compound & case & theory & remark & defect-induced increase in the s-electron population of the atom's sphere \\
\hline
amorphous GaZnO_x (Ga/Zn = 2/1) & Zn atom (with a share of the trapped electrons; neighbours O at 1.99, 2.03 and 2.10 Å; nearest metal Ga at 2.46 Å; 1.85 Å from the defect) at an O vacancy with one H 2.2 Å away (charge -1; as H on metal; the missing O was bonded to 2 Ga and 1 Zn; the metals nearest to the vacant site are Ga at 1.2 Å, Zn at 1.9 Å, Ga at 2.4 Å, Ga at 2.7 Å and Zn at 3.1 Å) & r²SCAN & a learned potential made the glass; metals trap two of the electrons & 0.07 \\
amorphous InGaO_x (In/Ga = 1/5) & Ga atom (with a share of the trapped electrons; neighbours O at 1.93, 1.94 and 2.00 Å; nearest metal Ga at 2.41 Å; 2.58 Å from the defect) at interstitial H (charge -1; as a hydroxyl; nearest metals Ga at 2.3 Å, Ga at 2.5 Å, Ga at 2.6 Å, Ga at 2.7 Å and Ga at 2.9 Å) & r²SCAN & a learned potential made the glass; metals trap two of the electrons, and in HSE06 such forms are almost never as stable as charge +1; includes a lasting rearrangement of the glass & 0.09 \\
amorphous In-Ga-Zn oxide (In:Ga:Zn = 1:2:1) & Zn atom (with a share of the trapped electrons; neighbours O at 1.94, 1.97 and 2.04 Å; nearest metal In at 2.66 Å; 1.74 Å from the defect) at an O vacancy (charge 0; the missing O was bonded to 2 In, 1 Ga and 1 Zn; nearest metals Zn at 1.7 Å, In at 2.1 Å, In at 2.1 Å, Ga at 2.5 Å and In at 3.3 Å) & r²SCAN & a learned potential made the glass & 0.05 \\
amorphous In-Zn oxide (In:Zn = 2:1) & In atom (with a share of the trapped electrons; neighbours O at 2.10, 2.10 and 2.14 Å; nearest metal In at 2.84 Å; 1.42 Å from the defect) at an O vacancy (charge 0; the missing O was bonded to 4 In; nearest metals In at 1.4 Å, In at 2.0 Å, In at 2.4 Å, In at 2.8 Å and Zn at 3.7 Å) & r²SCAN & a learned potential made the glass & 0.14 \\
amorphous GaZnO_x (Ga/Zn = 5/1) & Ga atom (with a share of the trapped electrons; neighbours O at 1.85, 1.90, 1.98 and 2.34 Å; nearest metal Ga at 2.39 Å; 4.15 Å from the defect) at interstitial H (charge -1; as a hydroxyl; nearest metals Ga at 2.4 Å, Zn at 2.5 Å, Zn at 2.5 Å, Ga at 2.6 Å and Ga at 2.7 Å) & r²SCAN & a learned potential made the glass; metals trap two of the electrons; includes a lasting rearrangement of the glass & 0.07 \\
amorphous In-Ga-Zn oxide (In:Ga:Zn = 4:1:1) & In atom (with a share of the trapped electrons; neighbours O at 2.10, 2.13, 2.30 and 2.34 Å; nearest metal In at 3.08 Å; 1.76 Å from the defect) at an O vacancy (charge 0; the missing O was bonded to 4 In; nearest metals In at 1.8 Å, In at 2.0 Å, In at 2.4 Å, In at 2.7 Å and In at 3.6 Å) & r²SCAN & a learned potential made the glass; it may ionize in a larger cell & 0.14 \\
amorphous GaZnO_x (Ga/Zn = 1/1) & Ga atom (with a share of the trapped electrons; neighbours O at 1.88, 1.91 and 1.92 Å; nearest metal Ga at 2.54 Å; 1.66 Å from the defect) at an O vacancy (charge 0; the missing O was bonded to 2 Ga and 1 Zn; nearest metals Ga at 1.5 Å, Ga at 1.7 Å, Zn at 2.5 Å, Ga at 3.5 Å and Ga at 3.8 Å) & r²SCAN & a learned potential made the glass & 0.08 \\
amorphous InGaO_x (In/Ga = 1/1) & Ga atom (with a share of the trapped electrons; neighbours O at 1.93, 1.96 and 2.00 Å; nearest metal In at 2.80 Å; 1.57 Å from the defect) at an O vacancy (charge 0; the missing O was bonded to 3 In and 1 Ga; nearest metals Ga at 1.6 Å, In at 2.1 Å, In at 2.6 Å, In at 2.6 Å and Ga at 3.6 Å) & r²SCAN & a learned potential made the glass & 0.15 \\
amorphous GaZnO_x (Ga/Zn = 1/2) & Ga atom (with a share of the trapped electrons; neighbours O at 1.84, 1.88 and 2.14 Å; nearest metal Ga at 2.56 Å; 1.49 Å from the defect) at an O vacancy holding one H (charge -1; as H on metal; the missing O was bonded to 3 Ga; nearest metals Ga at 1.5 Å, Ga at 1.9 Å, Ga at 2.0 Å, Zn at 2.5 Å and Zn at 3.4 Å) & r²SCAN & a learned potential made the glass; it may ionize in a larger cell; metals trap two of the electrons, and in HSE06 such forms are almost never as stable as charge +1 & 0.14 \\
amorphous GaZnO_x (Ga/Zn = 1/5) & Ga atom (with a share of the trapped electrons; neighbours O at 1.85, 1.93 and 1.96 Å; nearest metal Ga at 2.58 Å; 1.58 Å from the defect) at an O vacancy holding one H (charge -1; as H on metal; the missing O was bonded to 2 Ga and 1 Zn; nearest metals Ga at 1.4 Å, Ga at 1.6 Å, Zn at 1.7 Å, Zn at 3.2 Å and Zn at 3.3 Å) & r²SCAN & a learned potential made the glass; it may ionize in a larger cell; metals trap two of the electrons, and in HSE06 such forms are almost never as stable as charge +1 & 0.13 \\
amorphous In-Ga-Zn oxide (In:Ga:Zn = 2:1:1) & Ga atom (with a share of the trapped electrons; neighbours O at 1.94, 2.04 and 2.04 Å; H at 1.73 Å; nearest metal In at 2.66 Å; 1.53 Å from the defect) at an O vacancy holding one H (charge -1; as H on metal; the missing O was bonded to 1 In, 1 Ga and 1 Zn; nearest metals Ga at 1.5 Å, In at 1.9 Å, Zn at 2.4 Å, Ga at 3.4 Å and Ga at 3.6 Å) & r²SCAN & a learned potential made the glass; it may ionize in a larger cell; metals trap two of the electrons, and in HSE06 such forms are almost never as stable as charge +1 & 0.06 \\
amorphous In-Ga-Zn oxide (In:Ga:Zn = 1:1:2) & Ga atom (with a share of the trapped electrons; neighbours O at 1.86, 1.87 and 1.95 Å; nearest metal In at 2.58 Å; 2.98 Å from the defect) at interstitial H (charge -1; as a hydroxyl; nearest metals Zn at 2.5 Å, Ga at 2.5 Å, Zn at 2.6 Å, Ga at 2.7 Å and Zn at 2.8 Å) & r²SCAN & a learned potential made the glass; metals trap two of the electrons, and in HSE06 such forms are almost never as stable as charge +1; includes a lasting rearrangement of the glass & 0.10 \\
amorphous InGaO_x (In/Ga = 1/2) & In atom (with a share of the trapped electrons; neighbours O at 2.14, 2.18, 2.25 and 2.31 Å; nearest metal Ga at 2.71 Å; 1.82 Å from the defect) at an O vacancy (charge 0; the missing O was bonded to 1 In and 2 Ga; nearest metals Ga at 1.7 Å, In at 1.8 Å, Ga at 2.4 Å, Ga at 3.4 Å and Ga at 3.4 Å) & r²SCAN & a learned potential made the glass; it may ionize in a larger cell & 0.18 \\
amorphous mixed oxide of indium, gallium and zinc in the atomic proportions 2:1:2 & In atom (with a share of the trapped electrons; neighbours O at 2.16, 2.22 and 2.25 Å; H at 2.29 Å; nearest metal Zn at 2.95 Å; 1.82 Å from the defect) at an O vacancy holding one H (charge -1; as H on metal; the missing O was bonded to 3 In and 1 Zn; nearest metals In at 1.8 Å, In at 2.2 Å, Zn at 2.2 Å, In at 2.3 Å and Zn at 3.7 Å) & r²SCAN & a learned potential made the glass; it may ionize in a larger cell; metals trap two of the electrons, and in HSE06 such forms are almost never as stable as charge +1 & 0.19 \\
amorphous InGaO_x (In/Ga = 3/1) & In atom (with a share of the trapped electrons; neighbours O at 2.14, 2.19, 2.22 and 2.32 Å; nearest metal In at 2.96 Å; 2.68 Å from the defect) at interstitial H (charge -1; as a hydroxyl; nearest metals Ga at 2.4 Å, In at 2.6 Å, In at 2.7 Å, In at 2.8 Å and In at 2.9 Å) & r²SCAN & a learned potential made the glass; metals trap two of the electrons, and in HSE06 such forms are almost never as stable as charge +1; includes a lasting rearrangement of the glass & 0.13 \\
amorphous mixed oxide of indium, gallium and zinc in the atomic proportions 2:3:1 & Ga atom (with a share of the trapped electrons; neighbours O at 1.86, 1.87 and 1.93 Å; nearest metal Ga at 2.47 Å; 1.64 Å from the defect) at an O vacancy holding one H (charge -1; as H on metal; the missing O was bonded to 1 In, 2 Ga and 1 Zn; nearest metals Ga at 1.6 Å, Ga at 1.8 Å, Zn at 2.5 Å, In at 2.8 Å and Ga at 3.3 Å) & r²SCAN & a learned potential made the glass; metals trap two of the electrons, and in HSE06 such forms are almost never as stable as charge +1 & 0.06 \\